First-principles data

Compound; Symmetry; Case; Theory; Remark; Result
BaPb3; R-3m; -; optB88-vdW; -; N(E) within ~0.4 eV of EF 0.485 states/eV per atom
Sc3As2; Pnma; neutral As vacancy (7-fold site), 40-atom cell; LDA; -; N(E) within ~0.4 eV of EF 0.904 states/eV per atom
Zr4GaC3; P63/mmc; -; LDA; -; N(E) within ~0.4 eV of EF 0.249 states/eV per atom
Hf3Ge; P1; Si substituting for Ge, 1 in 8; HSE06; -; N(E) within ~0.4 eV of EF 0.617 states/eV per atom
Ta2WMoS8; Imm2; -; r²SCAN; -; N(E) within ~0.4 eV of EF 0.335 states/eV per atom
Ti2RhN; R-3m; -; HSE06; -; N(E) within ~0.4 eV of EF 0.521 states/eV per atom
Ti2WMoTe8; Pmm2; Cr_Mo, 1 of 4 replaced; HSE06; -; "N(E) within ~0.4 eV of EF 0.296 states/eV per atom; spin polarisation near the Fermi level 10.99 %; M_tot per cell 3.633 Bohr magnetons; largest on-site spin moment 3.395 Bohr magnetons"
HfAuAl; P31m; He_i (q = 0), 27 atoms per supercell; HSE12s; -; N(E) within ~0.4 eV of EF 0.282 states/eV per atom
CuSbTe; P213; Br_Te, 1 of 8 replaced; r²SCAN+SOC; -; N(E) within ~0.4 eV of EF 0.516 states/eV per atom
Y5Rh2Ag; Fmmm; -; HSE12s; -; N(E) within ~0.4 eV of EF 0.747 states/eV per atom
Mn; Cmcm; B_i (q = 0), 24 atoms per supercell; GGA-PBEsol; -; N(E) within ~0.4 eV of EF 1.217 states/eV per atom
W2IrPt; P4/mmm; V_Pt (q = 0), 36 atoms per supercell; HSE06; -; N(E) within ~0.4 eV of EF 0.465 states/eV per atom
φ-AgIn2; I4/mcm; Ta substituting for Ag, 1 in 8; HSE06; -; N(E) within ~0.4 eV of EF 0.409 states/eV per atom
delta-MoN; P63mc; -; LDA; -; N(E) within ~0.4 eV of EF 0.392 states/eV per atom
Co5Pt3Ni6; P3m1; -; r²SCAN; -; "N(E) within ~0.4 eV of EF 1.002 states/eV per atom; spin polarisation near the Fermi level -70.65 %; largest on-site spin moment 2.018 Bohr magnetons"
NiCu; R-3m; Co_Ni (next to 3 Cu and 9 Ni), 25% Co substitution; MS-PBEl; -; "N(E) within ~0.4 eV of EF 0.751 states/eV per atom; spin polarisation near the Fermi level -42.59 %; M_tot per cell 3.028 Bohr magnetons; largest on-site spin moment 1.866 Bohr magnetons"
Ga5N4P; R3m; -; GGA-PBEsol; -; N(E) within ~0.4 eV of EF 0.070 states/eV per atom
HfMn8Al3; P3m1; Sn_Al (next to 3 Al, 1 Hf and 12 Mn), 1 of 9 replaced; GGA-PBEsol; -; "N(E) within ~0.4 eV of EF 1.042 states/eV per atom; spin polarisation near the Fermi level 2.10 %; M_tot per cell 2.131 Bohr magnetons; largest on-site spin moment 0.906 Bohr magnetons"
Ca2Ni; P-1; -; vdW-DF-cx; -; N(E) within ~0.4 eV of EF 0.797 states/eV per atom
ReAl12; Im-3; -; r²SCAN; -; N(E) within ~0.4 eV of EF 0.225 states/eV per atom
Sc2NbSi2; P4/mbm; W_Sc, 1 of 12 replaced; LDA; -; N(E) within ~0.4 eV of EF 0.758 states/eV per atom
HfNb6MoN8; Pmm2; -; HISS; -; N(E) within ~0.4 eV of EF 0.130 states/eV per atom
ZrSc3N4; Pm-3m; -; rev-vdW-DF2; -; N(E) within ~0.4 eV of EF 0.155 states/eV per atom
Ba3CaMg2; P4/mmm; neutral Mg vacancy, 24-atom cell; r²SCAN; -; N(E) within ~0.4 eV of EF 1.158 states/eV per atom
BaAuGa; P213; -; r²SCAN; -; N(E) within ~0.4 eV of EF 0.372 states/eV per atom
MgSc2Ru4Al; P4/mmm; V_Al (q = 0), 32 atoms per supercell; r²SCAN+SOC; -; N(E) within ~0.4 eV of EF 0.735 states/eV per atom
CrCuAl2; P4/mmm; -; PBEsol+SOC; -; "N(E) within ~0.4 eV of EF 0.568 states/eV per atom; largest on-site spin moment 1.786 Bohr magnetons; maximum absolute site-resolved orbital moment m_orb 0.007 Bohr magnetons"
Nb2MoSe2Te4; P3m1; Cl_Se (site 1 of 2), 1 of 8 replaced; rVV10; doubtful: the cells may differ in a second way, such as a distortion that only some of them made, so their differences needn't come from the stated change; N(E) within ~0.4 eV of EF 0.767 states/eV per atom
Sc2Zr2Ag; I4/mmm; V_Ag (q = 0), 25 atoms per supercell; LDA; -; N(E) within ~0.4 eV of EF 1.333 states/eV per atom
Nb2WSi6; C222; V_Nb (q = 0), 36 atoms per supercell; HSE06; -; N(E) within ~0.4 eV of EF 0.215 states/eV per atom
Ca5Mg4Y; P4/mmm; -; r²SCAN; -; N(E) within ~0.4 eV of EF 1.012 states/eV per atom
CrNiP; P-62m; V_P (q = 0) (3-fold site), 27 atoms per supercell; r²SCAN; -; "N(E) within ~0.4 eV of EF 0.528 states/eV per atom; spin polarisation near the Fermi level 25.53 %; M_tot per cell 29.5 Bohr magnetons; largest on-site spin moment 3.234 Bohr magnetons"